Simulation summary

[HSE12] SnSSe, arsenic-on-sulfur substitution in a sheet, 1 in every 12 substituted: E_vac − E_VBM = 6.81 eV
[MS2] ordered In0.2Al0.8P0.4As0.6(100) surface (space group Imm2), t_film = 8.0 Å: E_vac − E_VBM = 5.29 eV
[DFT-PBEsol] Cd5STe4 (space group Cm), neutral Te-on-Cd antisite (site 3 of 5), 30-atom cell, from the pure elements: defect formation energy = 2.16 eV
[PET-OMat-S (machine-learned potential)] In3Te (space group Pnma): cell volume per atom = 29.9 Å³ per atom
[DFT-r2SCAN] Ta7Mo5 (space group Cmmm), Zr substituting for Ta (next to 8 Ta), 1 in 14: D(E) averaged from about 0.4 eV below to about 0.4 eV above EF = 0.837 states/eV per atom
[rMS-RPBEl] Sr6PtBi2 (space group P-62m), neutral platinum-on-bismuth antisite, supercell of 27 atoms: D(E) averaged from about 0.4 eV below to about 0.4 eV above EF = 0.594 states/eV per atom
[DFT-HSE06] CuB2SnO6 (space group P-1), sulfur-on-oxygen substitution (site 1 of 3), 1 in every 18 substituted: computed occupied-unoccupied gap = 2.555 eV, total magnetic moment per cell = 3 μ_B, largest local spin magnetic moment μ_spin = 0.792 μ_B
[mBEEF] TaIrCu4 (space group F-43m): D(E) averaged from about 0.4 eV below to about 0.4 eV above EF = 0.332 states/eV per atom
[DFT-r2SCAN] LaPd2O4 (space group I41/a), neutral lanthanum-on-palladium antisite, supercell of 28 atoms: D(E) averaged from about 0.4 eV below to about 0.4 eV above EF = 0.528 states/eV per atom
[DFT-r2SCAN] Rh2ZnIn2(100) surface (space group P4/mbm), t_film = 9.8 Å: work function = 4.27 eV
[HSE06+D3(BJ)] Mo2NbVSe8 (space group Pmm2): magnetic moment = 0.14 μB/atom
[r2SCAN+rVV10] TiCr3Te8 (space group R-3m), sheet, 1 layer (remark: doubtful): work function = 5.45 eV